First-principles data

compound & space group & system & functional & remark & result \\
\hline
CoAl3 & P42/mnm & (100) surface, 12.4 Å film & DFT-r2SCAN & - & mean density of states in a window of roughly ±0.2 eV centred on E$_F$ 0.460 states/eV per atom \\
C$_2$N$_2$Ti$_3$V & Cm, No. 8 & neutral boron interstitial (B$_{\mathrm{i}}$), 32-atom cell & DFT-HSE06 & - & mean density of states in a window of roughly ±0.4 eV centred on E$_F$ 0.277 states/eV per atom \\
RhSn & P6$_3$/mmc, No. 194 & - & DFT-HSE06 & - & theoretical band-gap energy 0.0 eV \\
Br$_6$IrK$_2$ & C2/m, No. 12 & - & r2SCAN+rVV10 & - & theoretical band-gap energy 0.0 eV \\
vacancy-ordered double perovskite Cl$_6$PtRb$_2$ & - & substitutional strontium on the rubidium site (Sr$_{\mathrm{Rb}}$), 1 in 8 & DFT-HSE06 & doubtful: it includes the strain energy of another functional's geometry & substitution energy -1.1 eV \\
Nb4CoAs & P4/mcc & (101) surface, 5.9 Å film & vdW-DF-C09 & - & mean density of states in a window of roughly ±0.2 eV centred on E$_F$ 0.960 states/eV per atom \\
BaCaS$_2$ & P6$_3$/mmc, No. 194 & substitutional lead on the calcium site (Pb$_{\mathrm{Ca}}$), 1 in 8 & optB88-vdW & - & theoretical widest DOS gap near the Fermi level E$_F$ 2.181 eV; theoretical E$_{LUMO}$ − E$_{HOMO}$ 2.181 eV \\
Ge5Si & R32 & - & mBEEF & - & theoretical widest DOS gap near the Fermi level E$_F$ 0.507 eV; theoretical E$_{LUMO}$ − E$_{HOMO}$ 0.507 eV \\
L12 Al$_3$Ti & - & substitutional molybdenum on the titanium site (Mo$_{\mathrm{Ti}}$), 1 in 8 & r2SCAN+SOC & doubtful: it includes the strain energy of another functional's geometry & substitution energy 1.2 eV \\
Au$_5$Hf & C2/m, No. 12 & - & DFT-r2SCAN & - & cell length a 9.252 Å; b-axis length 3.954 Å; lattice parameter c 6.178 Å; density 17.85 g/cc; average nearest-neighbor distance 2.861 Å; conventional-cell β 106.8 deg \\
(001) Ca$_4$F$_2$O$_3$ surface & C2/m, No. 12 & 14.3 Å film & DFT-PBEsol & - & electron affinity χ 1.2 eV \\
(010) AlGePt$_4$Sc$_2$ surface & Amm2, No. 38 & 3.5 Å film & optB88-vdW & doubtful & mean density of states in a window of roughly ±0.2 eV centred on E$_F$ 0.496 states/eV per atom \\
Ag$_2$S$_4$SnZn & I-42m, No. 121 & substitutional bromine on the sulfur site (Br$_{\mathrm{S}}$), 1 in 16 & DFT (LDA) & doubtful & net μ$_{spin}$ per cell 0.024 Bohr magnetons; maximum atom-resolved spin moment 0.004 Bohr magnetons \\
(001) AgCl$_2$Cs surface & Cmcm, No. 63 & 8.3 Å film & DFT-r2SCAN & - & surface energy 0.2 J m-2 \\
V3Cr4 & R3m & - & SevenNet-l3i5 (machine-learned potential) & - & elastic stiffness constant C$_{44}$ 61.32 GPa; Poisson's ratio from the Hill-averaged bulk and shear moduli 0.374; polycrystalline longitudinal elastic wave velocity v$_l$ 6.839 km s⁻¹; v$_t$ (polycrystal) 3.071 km s⁻¹; Debye temperature from elastic constants 447.5 K \\
CoIr$_3$ & Pmmm, No. 47 & neutral cobalt-on-iridium antisite defect (Co$_{\mathrm{Ir}}$) (next to 2 Co and 10 Ir), 32-atom cell, Ir-rich & r2SCAN+rVV10 & doubtful: it includes the strain energy of another functional's geometry & formation energy E$_f$ 0.2 eV \\
AuGa5Te8 & P-42m & - & DFT (LDA) & - & theoretical E$_{LUMO}$ − E$_{HOMO}$ 0.145 eV \\
AgF$_6$GaRb & C2, No. 5 & - & SevenNet-0 (machine-learned potential) & doubtful & B$_0$ 26 GPa \\
orthorhombic LaS$_2$ & - & substitutional phosphorus on the sulfur site (P$_{\mathrm{S}}$) (site 2 of 3), 1 in 32 & MACE-MPA-0 (machine-learned potential) & - & substitution energy 0.4 eV \\
(110) Ca$_3$Ge$_2$Sr surface & Pmc2$_1$, No. 26 & 12.8 Å film & optPBE-vdW & - & ionisation energy 2.7 eV \\
(110) Ba$_2$IrO$_6$ surface & Fm-3m, No. 225 & 11.4 Å film & DFT (LDA) & doubtful: it includes the strain energy of another functional's geometry & surface energy 0.5 J m-2 \\
As$_2$GaIn$_2$Sb & Pmm2, No. 25 & - & HSE12 & - & theoretical widest DOS gap near the Fermi level E$_F$ 0.492 eV; theoretical E$_{LUMO}$ − E$_{HOMO}$ 0.492 eV \\
CaSn2Te3 & P-3m1 & (10-10) surface, 3.9 Å film & DFT-PBEsol & - & surface energy 0.5 J m-2 \\
Cu$_3$In & Immm, No. 71 & - & DFT-PBEsol & - & volume 14 Å^3/atom \\